{"compound": "HfZr3C2N2", "space_group": "Cmmm", "system": "1 + 1 superlattice", "method": "DFT (LDA)", "remark": "doubtful: it includes the strain energy of another functional's geometry", "formation energy from the elements [eV atom⁻¹]": -1.60}
{"compound": "Ag4LaTh", "space_group": "#191", "system": "2 + 2 superlattice", "method": "DFT-r2SCAN", "formation energy from the elements [eV atom⁻¹]": -0.22}
{"compound": "GePdPtSi", "space_group": "#4", "system": "2 + 2 superlattice", "method": "DFT-PBEsol", "remark": "doubtful: it includes the strain energy of another functional's geometry", "formation energy from the elements [eV atom⁻¹]": -0.58}
{"compound": "InO3Sc", "space_group": "#164", "system": "2 + 2 superlattice", "method": "DFT-PBE", "remark": "doubtful: it includes the strain energy of another functional's geometry", "formation energy from the elements [eV atom⁻¹]": -2.39}
{"compound": "Y6AlGaC2", "space_group": "R-3m", "system": "2 + 2 superlattice", "method": "SevenNet-l3i5 (machine-learned potential)", "formation energy from the elements [eV atom⁻¹]": -0.49}
{"compound": "Cd2O8SSe", "space_group": "#38", "system": "1 + 1 superlattice", "method": "rSCAN", "remark": "doubtful: it includes the strain energy of another functional's geometry", "formation energy from the elements [eV atom⁻¹]": -1.23}
{"compound": "CuInMnNi", "space_group": "#129", "system": "1 + 1 superlattice", "method": "DFT (LDA)", "remark": "doubtful: it includes the strain energy of another functional's geometry", "formation energy from the elements [eV atom⁻¹]": 0.10}
{"compound": "O6PbRuSnZr", "space_group": "#160", "system": "1 + 1 superlattice", "method": "DFT-PBE", "formation energy from the elements [eV atom⁻¹]": -1.71}
{"compound": "AsCd4Cl2P", "space_group": "#6", "system": "1 + 1 superlattice", "method": "DFT-PBE", "formation energy from the elements [eV atom⁻¹]": -0.42}
{"compound": "Mo3Nb", "space_group": "#123", "method": "optB88-vdW", "formation energy from the elements [eV atom⁻¹]": -0.08}
{"compound": "BiIn2Sb", "space_group": "#160", "method": "PET-MAD-S 1.6 (machine-learned potential)", "formation energy from the elements [eV atom⁻¹]": -0.16}
{"compound": "cobalt iodide", "system": "two-dimensional crystal", "method": "rev-vdW-DF2", "formation energy from the elements [eV atom⁻¹]": -0.25}